DFT results

bare Mo(110), band of the in-plane vibration of H bonded to three Mo (mixed with the up-and-down vibration of H bonded to three Mo; the higher in wavenumber of 2 such; one mode per cell) at the reacting site after the step aniline → NHPh* + H* (aniline dissociates at a bond to H), 1.1 nm² cell by r²SCAN+rVV10 (remark: such values missed their lab check in r2SCAN+rVV10; the product may have lower forms) -> vibrational frequency in the harmonic approximation 860 1/cm, ω_harm (D in place of H) 607 1/cm